Simulation summary

Within PBEsol, randomly placed S atoms on Al sites in NiAl in Pm-3m (2.8 per 100 lattice sites, or 6% of the Al sites) is found to have a Fermi-level DOS per atom of 0.39 states/(eV atom).
Within PBEsol on rescaled r²SCAN geometries, a substrate-free layer, 1.45 nm thick, parallel to the (010) plane of TiSi in No. 62 (thickness of 8 atomic planes) is found to have a Fermi-level DOS per atom of 0.444 states/(eV atom).
Tungsten atoms randomly occupying zirconium lattice sites in ZrN in No. 225 (concentration 6% on the zirconium sublattice, 2.9 per 100 sites overall) was studied in LDA on PBEsol geometries, where its Fermi-level DOS per atom equals 0.32 states/(eV atom).
Within PBEsol + non-self-consistent spin-orbit coupling on rescaled r²SCAN geometries, a substrate-free layer, 0.84 nm thick, parallel to the (112̄0) plane of Pd₂Al₃ in No. 164 (thickness of 4 atomic planes) is found to have a Fermi-level DOS per atom of 0.383 states/(eV atom).
Within PBEsol on rescaled r²SCAN geometries, an isolated [110] nanowire with a diameter of 2.15 nm, made of Ir in No. 225 (69 atoms per unit cell) is found to have a Fermi-level DOS per atom of 1.20 states/(eV atom).
Within RPBE on rescaled r²SCAN geometries, an isolated [110] nanowire with a diameter of 0.57 nm, made of AuAl₂ in No. 225 (6 atoms per unit cell, composition Al₄Au₂) (remark: partly reconstructed from the ideal cut; run without spin, though it may be magnetic) is found to have a Fermi-level density of states D(EF) after broadening (EF lying in the energy gap) of 0.231 states/(eV atom).
Within r²SCAN on PBEsol geometries, argon atoms randomly occupying rhodium lattice sites in Rh in No. 225 (5.8 defects per 100 lattice sites) is found to have a Fermi-level DOS per atom of 1.3 states/(eV atom).
Argon atoms randomly occupying aluminum lattice sites in CuAl₂ in No. 140 (concentration 4% on the aluminum sublattice, 2.9 per 100 sites overall) was studied in LDA on PBEsol geometries (remark: many defects may have changed form on relaxing), where its Fermi-level DOS per atom equals 0.33 states/(eV atom).
Within r²SCAN on PBEsol geometries, randomly placed Co atoms on Si sites in Co2Si in Pnma (3.1 per 100 lattice sites, or 9% of the Si sites, begun with parallel moments) (remark: any ferromagnetism of this host is weak, and may not be real; this functional tends to overestimate metals' moments) is found to have a Fermi-level DOS per atom of 0.55 states/(eV atom).
Within LDA on PBEsol geometries, randomly placed Ta atoms on W sites in WC in P-6m2 (11.8 per 100 lattice sites, or 24% of the W sites) is found to have a Fermi-level DOS per atom of 0.36 states/(eV atom).
A substrate-free layer, 1.82 nm thick, parallel to the (111) plane of Nb in No. 229 (thickness of 19 atomic planes) was studied in PBEsol + non-self-consistent spin-orbit coupling on rescaled r²SCAN geometries (remark: functionals differ widely on its moments), where its Fermi-level DOS per atom equals 1.37 states/(eV atom).
Within PBEsol + non-self-consistent spin-orbit coupling on rescaled r²SCAN geometries, a substrate-free layer, 1.46 nm thick, parallel to the (110) plane of OsSi in No. 221 (thickness of 7 atomic planes) is found to have a Fermi-level DOS per atom of 0.335 states/(eV atom).